HSE06 hybrid DFT predicts that V_O in a-In-Ga-O (In:Ga = 1:2) (mean over 5 sites with 2 In + 1 Ga around the O site) (remark: a learned potential made the glass; not checked against measurements) has a minimum one-hop energy barrier for vacancy migration, charge +2 of 0.77 eV.
HSE06 hybrid DFT gives interstitial H in amorphous In-Sn oxide (In:Sn = 5:1) (mean over 4 sites with 1 In + 1 Sn around the site) (remark: a learned potential made the glass; not checked against measurements; in r2SCAN it would probably ionise first at most sites; a larger cell would probably lower r2SCAN's barrier at some sites) a lowest saddle-point energy relative to the initial site for one H hop between metals, q = -1 of 0.80 eV.